Computed values

DFT-PBEsol run on Cd1 Cl6 Cr1 Tl1 (P312), neutral interstitial chlorine (Cl_i), supercell of 27 atoms finished: computed widest gap near the Fermi level = 1.619 eV, computed gap between filled and empty levels = 0.000 eV